Task: estimate the PBEsol on HSE06 geometries result for the ($\mathrm{H_{i}}$–$\mathrm{P_{Si}}$) defect complex in quartz (SiO$_2$) (P3$_2$21) (charge -1, spin 1/2, about C1 symmetry, nucleus: Si with 4 O at 1.59 to 1.63 Å, 2.96 Å from the atom with the most spin) (remark: this charge is never the stable one).
Answer: net spin on the atom (in its Voronoi cell) 0.004 electrons

Q: What does PBEsol on HSE06 geometries give for the point defect $\mathrm{Sc_{i}}$ in diamond cubic Si (Fd$\bar{3}$m) (charge 0, spin 3/2, about Td symmetry, nucleus: Sc with 10 Si at 2.50 to 2.79 Å, part of the defect and with the most spin) (remark: the ground state is unsure; sensitive to the k-mesh)?
A: The net spin on the atom (in its Voronoi cell) is 0.469 electrons.

Task: estimate the PBEsol on HSE06 geometries result for Si on C's site in 4H-SiC (P63mc) (4H polytype, charge +1, spin 1/2, on the quasi-cubic site of C, about C1 symmetry, nucleus: Si with 4 C at 1.88 to 1.90 Å, 4.78 Å from the atom with the most spin).
Answer: net spin on the atom (in its Voronoi cell) 0.015 electrons

Task: estimate the DFT-HSE06 result for the ($\mathrm{C_{N}}$–$\mathrm{B_{Si}}$) defect complex in beta-Si$_3$N$_4$ (charge -1, spin 1/2, on the N site with 3 Si at a mean 1.73 Å, about Cs symmetry, nucleus: Si with 3 N at 1.74 to 1.76 Å and 1 C at 1.82 Å, 1.82 Å from the atom with the most spin, mean of 2 alike).
Answer: net spin on the atom (in its Voronoi cell) 0.027 electrons, net s spin on the atom (in its PAW sphere) -0.004 electrons, net p spin on the atom (in its PAW sphere) -0.002 electrons and net d spin on the atom (in its PAW sphere) 0.013 electrons

Task: estimate the DD-PBE0 on HSE06 geometries result for the point defect $\mathrm{Fe_{i}}$ in baddeleyite-type HfO$_2$ (charge -1, spin 1/2, about C1 symmetry, nucleus: Hf with 7 O at 2.10 to 2.26 Å and 1 Fe at 2.70 Å, 2.7 Å from the atom with the most spin).
Answer: net spin on the atom (in its Voronoi cell) -0.083 electrons